DFT results

crystal, theory, remark, hopping rate per path in the second easiest direction at 25 °C [s⁻¹], hopping rate per path in the second easiest direction at 100 °C [s⁻¹], hopping rate per path in the second easiest direction at 250 °C [s⁻¹], hopping rate per path in the second easiest direction at 400 °C [s⁻¹]
one Al atom adsorbed on the Cu(110) slab with an applied equibiaxial tensile strain of 3%, transition-state theory on r2SCAN+rVV10, "not checked against measurements; the adatom is metastable, as it's lower once it enters or rearranges the surface", 4.9e-07, 0.0033, 75, 20000